Sr2HfZrO6 in P4/mbm by DFT (PBEsol) (remark: doubtful) -> hole mass (harmonic mean over directions) 2.463 m_e
HfSe6SnZr, atomically thin sheet, +4.5% in-plane biaxial strain by DFT (PBEsol) -> electron affinity 5.5 eV